r2SCAN predicts that Rh2CoNi (C2/m) has an average Rh-site bond length (12 nearest neighbors) of 2.609 Å.
r2SCAN gives Ru2Rh (C2/c) an average Rh-site bond length (12 nearest neighbors) of 2.677 Å.